{"formula": "the reaction Cu(CF3C(O)CC(CF3)O)* → Cu* + CF3C(O)CC(CF3)O* on Al/Cu-terminated θ-CuAl2(101)", "xc": "r2SCAN+rVV10//rev-vdW-DF2", "remark": "this method puts whole depositions too far uphill", "reaction energy relative to isolated adsorbed species, without coadsorbate interactions [eV]": -0.25}
{"formula": "TaB2", "sg": "P6/mmm", "case": "Bi migration by the vacancy mechanism, on Ta's site, paired with a vacancy of Ta", "xc": "optB86b-vdW on r2SCAN geometries", "remark": "not checked against measurements; activation energies built on it missed their lab check", "barrier to migration parallel to the (001) plane [eV]": 5.80, "upper bound on the barrier to 3D long-range migration, E_m [eV]": 7.44, "energy of the highest solute–vacancy exchange transition state above the lowest-energy solute–vacancy pair [eV]": 2.20}
{"formula": "homogeneous gas-phase protolytic reaction between W(CH3)6 and HI producing W(CH3)5I and CH4", "xc": "PW6B95-D3(BJ)//ωB97X-D3(BJ)", "remark": "the same calculation in ωB97M-V missed its lab check on activation energies", "activation enthalpy ΔH‡ at 298 K for the singlet pathway from isolated reactants [kJ/mol]": 27.4}
{"formula": "(001) SnF4 surface", "case": "reaction SnBr3* + F* → Sn vacancy + SnFBr3(g) at a top Sn atom (originally bonded to 6 F), periodic surface cell, 1.65 nm² in area", "xc": "HSE06-D3(BJ)//r2SCAN+rVV10", "remark": "not checked against measurements; a state may be metastable", "energy change on desorption of the etch product [eV]": 2.17}
{"formula": "amorphous In-Ga-Zn oxide (In:Ga:Zn = 1:2:1)", "case": "O atom (bonded to 3 Ga; 2.43 Å from the defect) at interstitial H (charge +1; as a hydroxyl; nearest metals Ga at 2.5 Å, In at 2.7 Å, In at 3.0 Å, Zn at 3.0 Å and Ga at 3.1 Å)", "xc": "DFT-r2SCAN", "remark": "such values missed their lab check; a learned potential made the glass", "¹⁷O NMR quadrupolar coupling parameter C_Q [MHz]": 3.99, "η (EFG)": 0.39}
{"formula": "heavily Cl-doped GaN (P6₃mc) at a doping level of 6.1×10²⁰ cm⁻³ (1.39% of N replaced)", "case": "periodic charge-neutral doping, pristine r2SCAN lattice constants, SOC not included", "xc": "LAK on r2SCAN geometries", "remark": "the same calculation in HSE06 missed its lab check", "electron optical mass parallel to c for the rigid-band host at equal carrier concentration [m_e]": 0.427, "optical effective mass normal to c of the undoped host at the same electron density in the rigid-band approximation [m_e]": 0.478}
{"formula": "gallium antimonide (GaSb)", "sg": "F-43m", "case": "Ga knock-on, primary knock-on atom with 4 bonds to Sb, initial velocity along [0.34 0.92 -1], 49° from head-on with a bonded neighbor, aimed 1.1 Å wide of the Ga atom 4.2 Å ahead, 144-atom system at 0 K", "xc": "r2SCAN molecular dynamics", "remark": "not checked against measurements; from the kinematics of one head-on collision with a free atom", "kinematic threshold energy E_th of incident Xe ions for any lasting lattice damage [eV]": 7.29, "electron beam energy threshold for any lasting displacement damage [keV]": 179}
{"formula": "N at the Σ13 (510)[001] symmetric tilt grain boundary in bcc W", "case": "interstitial, 3.91 solute atoms per nm²", "xc": "PBEsol + Landauer transport", "remark": "the same calculation in r2SCAN missed its lab check on pure metals' clean boundaries; the solute changed the boundary's structure; may not be converged", "Δγ_GB (specific resistance change from the clean GB) [fΩ m²]": 0.574, "Sharvin-corrected specific resistance [fΩ m²]": 1.33, "average probability of electron reflection [%]": 56.0, "area-normalised Landauer conductance, G/A [×10¹⁵ S/m²]": 0.4215}